DFT results

When one Ca atom on free-standing monolayer h-BN with a six-atom hole (one ring) (where it lands, in a periodic sheet of 66 atoms) is calculated with HSE06+rVV10 on r2SCAN+rVV10 geometries, the ε_HOMO relative to E_vac on the atom's side is -5.57 eV and the E_LUMO − E_vac (atom side) is -2.75 eV.